Computed values

We ran r²SCAN on orthorhombic ordered PtGe0.5Si0.5 (010) (Pmc2_1) (d_slab = 18.0 Å) (remark: doubtful: it includes the strain energy of another functional's geometry) and found that its surface formation energy is 1.82 J/m².